Calculated properties

According to TPSS, tetragonal AlPN2 (space group No. 115) has a near-Fermi-level density of states (DOS, window half-width ≈ 0.2 eV) of 0.235 states/eV per atom and a mean Fermi speed of 8.337 10⁵ m/s.
At the DFT-r2SCAN level, tetragonal ZnNi2IrB (space group No. 123) shows a near-Fermi-level density of states (DOS, window half-width ≈ 0.2 eV) of 0.209 states/eV per atom.
According to DFT-HSE06, monoclinic Al4TaTi3 (space group No. 5) (remark: doubtful: the average over energy may be far from the value at the Fermi level itself, and can even change the other way) has a near-Fermi-level density of states (DOS, window half-width ≈ 0.2 eV) of 0.505 states/eV per atom.
According to DFT-HSE06, cubic InPdTiMg (space group No. 216) (fixed MgScPdIn cell) has a near-Fermi-level density of states (DOS, window half-width ≈ 0.2 eV) of 0.430 states/eV per atom and a mean Fermi speed of 4.930 10⁵ m/s.
At the LAK level, Lu2PdAg (space group P4/mmm) (+1% uniaxial strain along [110]) (remark: doubtful) shows a near-Fermi-level density of states (DOS, window half-width ≈ 0.2 eV) of 0.521 states/eV per atom and a mean Fermi speed of 7.174 10⁵ m/s.
According to DFT (LDA), cubic MoSi (space group No. 198) has a near-Fermi-level density of states (DOS, window half-width ≈ 0.2 eV) of 0.662 states/eV per atom.
At the DFT-PBEsol level, ZrCoNiSi2 (space group I-4m2) (+2% uniaxial strain along [001]) shows a near-Fermi-level density of states (DOS, window half-width ≈ 0.2 eV) of 0.770 states/eV per atom, a maximum atom-resolved spin moment of 0.000 Bohr magnetons, a strain energy per atom of 2.692 meV atom⁻¹ and a longitudinal stress in uniaxial tension (+) or compression (−) of 3.359 GPa.
According to DFT-PBEsol, cubic Ir4YSr (space group No. 216) (fixed CaYIr4 cell) has a near-Fermi-level density of states (DOS, window half-width ≈ 0.2 eV) of 0.914 states/eV per atom, a Drude plasma energy ħω_p averaged over directions of 3.408 eV and a (ρλ)_avg over directions of 12.51 10⁻¹⁶ Ω m².
According to DFT-PBEsol, tetragonal RhNb (space group No. 123) ((100) biaxial strain, ε = -0.8%) has a near-Fermi-level density of states (DOS, window half-width ≈ 0.2 eV) of 0.804 states/eV per atom, a mean Fermi speed of 6.122 10⁵ m/s, a strain energy per atom of 2.512 meV atom⁻¹ and an average of the two in-plane principal stresses (tension taken as positive) of -3.383 GPa.
According to LDA+SOC, Ag2Si (space group P4/nmm) has a near-Fermi-level density of states (DOS, window half-width ≈ 0.2 eV) of 0.409 states/eV per atom.
According to DFT-r2SCAN, hexagonal Sc2SbTe (space group No. 187) (fixed Sc2SbSe cell) has a near-Fermi-level density of states (DOS, window half-width ≈ 0.2 eV) of 0.444 states/eV per atom, a mean Fermi speed of 4.781 10⁵ m/s, a Drude plasma energy ħω_p averaged over directions of 3.516 eV, a free-carrier plasma energy in the ab plane of 3.353 eV, a bare c-axis plasma frequency ω_p,c of 3.822 eV and a (ρλ)_avg over directions of 20.49 10⁻¹⁶ Ω m².
According to WC, TaV3Si2C2 (space group P3m1) has a near-Fermi-level density of states (DOS, window half-width ≈ 0.2 eV) of 0.476 states/eV per atom.
According to SCAN, rhombohedral Ga2Zn2Pt2Sc (space group No. 166) has a near-Fermi-level density of states (DOS, window half-width ≈ 0.2 eV) of 0.341 states/eV per atom.
According to GFN1-xTB (tight binding), 3R-NbSe2 (space group R3m) (remark: doubtful: it relaxed to a cell whose proportions differ from the given one's by over 8%) has a near-Fermi-level density of states (DOS, window half-width ≈ 0.2 eV) of 1.495 states/eV per atom and a mean Fermi speed of 1.234 10⁵ m/s.
At the r2SCAN+D3(BJ) level, orthorhombic ScGe2 (space group No. 63) ((001) biaxial strain, ε = +1%) shows a near-Fermi-level density of states (DOS, window half-width ≈ 0.2 eV) of 0.383 states/eV per atom, a strain energy per atom of 1.834 meV atom⁻¹ and an average of the two in-plane principal stresses (tension taken as positive) of 1.607 GPa.
According to DFT-r2SCAN, tetragonal ordered In0.25Ga0.75Y (space group No. 123) has a near-Fermi-level density of states (DOS, window half-width ≈ 0.2 eV) of 0.425 states/eV per atom.
At the WC level, orthorhombic ZrGe (space group No. 63) shows a near-Fermi-level density of states (DOS, window half-width ≈ 0.2 eV) of 0.359 states/eV per atom.
According to DFT-PBEsol, cubic GaCuPdIr (space group No. 216) has a near-Fermi-level density of states (DOS, window half-width ≈ 0.2 eV) of 0.360 states/eV per atom, a mean Fermi speed of 5.519 10⁵ m/s, an isotropic shear modulus μ (Hill approximation) of 71.69 GPa, an isotropic Young's modulus in the Voigt–Reuss–Hill (VRH) scheme of 194.0 GPa, a stiffness matrix element C11 of 267.8 GPa and a stiffness matrix element C12 of 196.1 GPa.
According to DFT-PBEsol, cubic ordered W0.75Mo0.25 (space group No. 223) (remark: doubtful) has a near-Fermi-level density of states (DOS, window half-width ≈ 0.2 eV) of 0.432 states/eV per atom.
According to HISS, tetragonal V3HfP2 (space group No. 107) (+1.5% biaxial strain in (110), no Poisson relaxation) has a near-Fermi-level density of states (DOS, window half-width ≈ 0.2 eV) of 0.422 states/eV per atom, a strain energy per atom of 10.26 meV atom⁻¹ and an average of the two in-plane principal stresses (tension taken as positive) of 7.652 GPa.
According to DFT (LDA), tetragonal ordered Hf0.5Zr1.5Cu (space group No. 99) has a near-Fermi-level density of states (DOS, window half-width ≈ 0.2 eV) of 0.623 states/eV per atom.
According to r2SCAN+rVV10, tetragonal MnNb4 (space group No. 87) ((001) biaxial strain, ε = +1%) has a near-Fermi-level density of states (DOS, window half-width ≈ 0.2 eV) of 0.875 states/eV per atom, a strain energy per atom of 2.803 meV atom⁻¹ and an average of the two in-plane principal stresses (tension taken as positive) of 2.679 GPa.
At the DFT (LDA) level, tetragonal AuNb2 (space group No. 140) shows a near-Fermi-level density of states (DOS, window half-width ≈ 0.2 eV) of 0.969 states/eV per atom.
At the WC level, tetragonal InPd5Sb (space group No. 123) shows a near-Fermi-level density of states (DOS, window half-width ≈ 0.2 eV) of 0.198 states/eV per atom.